First-principles data

Crystal & Case & Theory & Remark & Result \\
\hline
the reaction CHNH2* → CHNH* + H* on Si-terminated ZrSi2(021) (axes c < a < b) & - & harmonic transition-state theory on RPBE//rev-vdW-DF2 & - & log10 of the forward rate constant in s⁻¹ (200 °C) 5.6; log10 of the forward rate constant in s⁻¹ (300 °C) 6.9; log10 of the forward rate constant in s⁻¹ (400 °C) 7.8; log10 of the backward rate constant in s⁻¹ (300 °C, per site at unit coverages) 3.0 \\
HCHO* → HCO* + H* on C49 TiSi$_{2}$(021) (Si-terminated, a < c < b setting) & - & harmonic transition-state theory on optB88-vdW//rev-vdW-DF2 & the same calculation in rev-vdW-DF2 missed its lab check on barriers; the surface itself rearranges & log10 of the forward rate constant in s⁻¹ (200 °C) 2.2; log10 of the forward rate constant in s⁻¹ (300 °C) 4.1; log10 of the forward rate constant in s⁻¹ (400 °C) 5.5 \\
loss of one H atom from adsorbed SiH$_{2}$Br to the surface, forming SiHBr* and H*, on Si-terminated NbSi$_{2}$(10$\bar{1}$2) & - & harmonic transition-state theory on optB88-vdW//rev-vdW-DF2 & the same calculation in rev-vdW-DF2 missed its lab check on barriers; further bonds break past the saddle & log10 of the forward rate constant in s⁻¹ (200 °C) 13.0; log10 of the forward rate constant in s⁻¹ (300 °C) 13.1; log10 of the forward rate constant in s⁻¹ (400 °C) 13.1; log10 of the backward rate constant in s⁻¹ (300 °C, per site at unit coverages) 9.5 \\
reaction BN(C(CH3)(NCH(CH3)2))(CH(CH3)2)* → iPr-amd* + B* on Cu(111) & iPr-amd: N,N'-diisopropylacetamidinate & harmonic transition-state theory on r2SCAN+rVV10//rev-vdW-DF2 & the same calculation in rev-vdW-DF2 missed its lab check on barriers & log10 of the forward rate constant in s⁻¹ (200 °C) -8.6; log10 of the forward rate constant in s⁻¹ (300 °C) -5.0; log10 of the forward rate constant in s⁻¹ (400 °C) -2.4; log10 of the backward rate constant in s⁻¹ (300 °C, per site at unit coverages) 10.8 \\
the reaction Mo(N(CH3)2)2N* → Mo(N(CH3)2)N* + N(CH3)2* on Mo/N-terminated β-Mo2N(001) & - & harmonic transition-state theory on optB88-vdW//rev-vdW-DF2 & the same calculation in rev-vdW-DF2 missed its lab check on barriers & log10 of the forward rate constant in s⁻¹ (200 °C) -2.1; log10 of the forward rate constant in s⁻¹ (300 °C) 0.7; log10 of the forward rate constant in s⁻¹ (400 °C) 2.6; log10 of the backward rate constant in s⁻¹ (300 °C, per site at unit coverages) 5.9 \\
cyclopentadiene dehydrogenation (C5H6* → C5H5* + H*) on Al/Sc-terminated Al$_{3}$Sc(111) & - & harmonic transition-state theory on optB88-vdW//rev-vdW-DF2 & the same calculation in rev-vdW-DF2 missed its lab check on barriers & log10 of the forward rate constant in s⁻¹ (200 °C) 10.6; log10 of the forward rate constant in s⁻¹ (300 °C) 11.0; log10 of the forward rate constant in s⁻¹ (400 °C) 11.4; log10 of the backward rate constant in s⁻¹ (300 °C, per site at unit coverages) 1.7; log10 of the reaction probability per collision from the gas (300 °C) 0.0 \\
Ti(N(CH$_{3}$)$_{2}$)2Cl$_{2}$* + Al(CH$_{3}$)$_{2}$Cl* → Ti(N(CH$_{3}$)$_{2}$)2Cl* + Al(CH$_{3}$)$_{2}$Cl$_{2}$* on the Al-terminated γ-TiAl(110) surface & - & harmonic transition-state theory on RPBE//rev-vdW-DF2 & may include the slab's own magnetism; close to its periodic image, so may depend on the cell's size; further bonds break past the saddle & log10 of the forward rate constant in s⁻¹ (200 °C, per site at unit coverages) 1.3; log10 of the forward rate constant in s⁻¹ (300 °C, per site at unit coverages) 3.3; log10 of the forward rate constant in s⁻¹ (400 °C, per site at unit coverages) 4.7; log10 of the backward rate constant in s⁻¹ (300 °C, per site at unit coverages) -1.2 \\
scission of CH$_{3}$NH$_{2}$* into CH$_{2}$NH$_{2}$* and H* on the (011) face of IrSi terminated by Si (axes b < a < c) & - & harmonic transition-state theory on optB88-vdW//rev-vdW-DF2 & the same calculation in rev-vdW-DF2 missed its lab check on barriers & log10 of the forward rate constant in s⁻¹ (200 °C) -3.6; log10 of the forward rate constant in s⁻¹ (300 °C) -0.9; log10 of the forward rate constant in s⁻¹ (400 °C) 1.0; log10 of the backward rate constant in s⁻¹ (300 °C, per site at unit coverages) 3.6; log10 of the reaction probability per collision from the gas (300 °C) -5.0 \\
reaction cyclo[CH2CH2CH2CH2CH2CH2]* → cyclo[CH2CH2CH2CH2CH2CH]* + H* on Si-terminated hexagonal MoSi2(10-11) & - & harmonic transition-state theory on r2SCAN+rVV10//rev-vdW-DF2 & the same calculation in rev-vdW-DF2 missed its lab check on barriers & log10 of the forward rate constant in s⁻¹ (200 °C) -2.6; log10 of the forward rate constant in s⁻¹ (300 °C) 0.0; log10 of the forward rate constant in s⁻¹ (400 °C) 1.8; log10 of the backward rate constant in s⁻¹ (300 °C, per site at unit coverages) -3.6; log10 of the reaction probability per collision from the gas (300 °C) -11.4 \\
CHCHCHCCHCHO* + O* → CHCHCHCCHCO* + OH* on Ir(111) & - & harmonic transition-state theory on RPBE//rev-vdW-DF2 & - & log10 of the forward rate constant in s⁻¹ (200 °C, per site at unit coverages) -5.0; log10 of the forward rate constant in s⁻¹ (300 °C, per site at unit coverages) -1.9; log10 of the forward rate constant in s⁻¹ (400 °C, per site at unit coverages) 0.4; log10 of the backward rate constant in s⁻¹ (300 °C, per site at unit coverages) -3.4 \\
cyclo[C(CH(CH$_{3}$)$_{2}$)CH$_{2}$CH$_{2}$CH(CH$_{3}$)CHCH]_ad → cyclo[C(CH(CH$_{3}$)$_{2}$)CH$_{2}$CH$_{2}$C(CH$_{3}$)CHCH]_ad + H_ad on the (10$\bar{1}$5) surface of Ru & - & harmonic transition-state theory on r2SCAN+rVV10//rev-vdW-DF2 & the same calculation in rev-vdW-DF2 missed its lab check on barriers & log10 of the forward rate constant in s⁻¹ (200 °C) 11.6; log10 of the forward rate constant in s⁻¹ (300 °C) 11.9; log10 of the forward rate constant in s⁻¹ (400 °C) 12.2; log10 of the backward rate constant in s⁻¹ (300 °C, per site at unit coverages) 5.6 \\
splitting of CH$_{3}$C(CH$_{2}$)NCCH$_{2}$* into CH$_{3}$C(CH$_{2}$)N* and CH$_{2}$C* on the NiSi$_{2}$(111) surface with silicon as the outermost layer & - & harmonic transition-state theory on RPBE//rev-vdW-DF2 & - & log10 of the forward rate constant in s⁻¹ (200 °C) 0.7; log10 of the forward rate constant in s⁻¹ (300 °C) 2.8; log10 of the forward rate constant in s⁻¹ (400 °C) 4.3; log10 of the backward rate constant in s⁻¹ (300 °C, per site at unit coverages) 5.3; log10 of the reaction probability per collision from the gas (300 °C) -7.1 \\
loss of one Cl atom from adsorbed Al(C$_{2}$H$_{5}$)$_{3}$Cl to the Al/Ni-terminated NiAl(110) surface, leaving Al(C$_{2}$H$_{5}$)$_{3}$* and Cl* & - & harmonic transition-state theory on rev-vdW-DF2 & this method missed its lab check on barriers; only an estimate, as no saddle converged & log10 of the forward rate constant in s⁻¹ (200 °C) 9.4; log10 of the forward rate constant in s⁻¹ (300 °C) 10.1; log10 of the forward rate constant in s⁻¹ (400 °C) 10.7; log10 of the backward rate constant in s⁻¹ (300 °C, per site at unit coverages) 8.6 \\
reaction CH* → C* + H* on N-terminated ε-TaN(10-11) & - & harmonic transition-state theory on optB88-vdW//rev-vdW-DF2 & the same calculation in rev-vdW-DF2 missed its lab check on barriers & log10 of the forward rate constant in s⁻¹ (200 °C) -5.8; log10 of the forward rate constant in s⁻¹ (300 °C) -2.5; log10 of the forward rate constant in s⁻¹ (400 °C) -0.1; log10 of the backward rate constant in s⁻¹ (300 °C, per site at unit coverages) 1.8 \\
reaction Al(N(CH3)2)(C2H5)2* → Al(N(CH3)2)(C2H5)* + C2H5* on Al-terminated Al3Ta(110) & - & harmonic transition-state theory on RPBE//rev-vdW-DF2 & no saddle was found on the path & log10 of the forward rate constant in s⁻¹ (200 °C) 13.0; log10 of the forward rate constant in s⁻¹ (300 °C) 13.1; log10 of the forward rate constant in s⁻¹ (400 °C) 13.1; log10 of the backward rate constant in s⁻¹ (300 °C, per site at unit coverages) 9.7; log10 of the reaction probability per collision from the gas (300 °C) -2.6 \\
SiHOH(ads) → SiOH(ads) + H(ads) on the Mo(321) surface & - & harmonic transition-state theory on optB88-vdW//rev-vdW-DF2 & the same calculation in rev-vdW-DF2 missed its lab check on barriers & log10 of the forward rate constant in s⁻¹ (200 °C) 13.0; log10 of the forward rate constant in s⁻¹ (300 °C) 13.0; log10 of the forward rate constant in s⁻¹ (400 °C) 13.1; log10 of the backward rate constant in s⁻¹ (300 °C, per site at unit coverages) 9.1 \\